First-principles data

(11-20) Al2As3B surface [P3m1], 9.5 Å thick
functional: DFT-PBEsol
surface energy σ: 0.60 J/m²

(11-20) Al2Co surface [P-3m1], 4.1 Å thick
functional: DFT (LDA)
calculated E_gap: 0.00 eV

(11-20) AlAsPTl surface [P3m1], 4.1 Å thick
functional: PBE+D3
EA: 3.88 eV

(110) cubic AlAs surface, 16.1 Å thick
functional: DFT-PBEsol
ionization potential (IP): 5.35 eV
experiment: AlAs (F-43m): ionisation energy 6 eV